Computed values

r2SCAN+rVV10 predicts that TlCa<sub>2</sub>BiCl<sub>8</sub> (#10) has a nearest-neighbour bond length d(Ca–Cl) of 2.69 Å, a nearest-neighbour bond length d(Bi–Cl) of 2.70 Å and a nearest-neighbour bond length d(Tl–Cl) of 3.03 Å.

r2SCAN+rVV10 gives Rb<sub>2</sub>HgTeSe (#11) a theoretical band gap E<sub>g</sub> of 0.99 eV.

r²SCAN gives CoPt (#141) a Co 3d partial density of states at the Fermi level per eV per Co atom of 0.85 and a Pt 5d partial density of states at the Fermi level per eV per Pt atom of 0.36.

r²SCAN predicts that Na<sub>2</sub>Pu<sub>2</sub>O<sub>7</sub> (#12) has a density of states effective mass for electrons of 3.2 m0, an electron effective density of states (Nc) at 300 K of 1.5e+20 cm⁻³, an energy separation to the next conduction band of the same spin of 0.09 eV, an energy separation to the opposite-spin conduction band minimum of 0.44 eV, a hole effective mass m<sub>p</sub>* of 3.8 m0 and a hole density-of-states effective mass of 4.0 m0.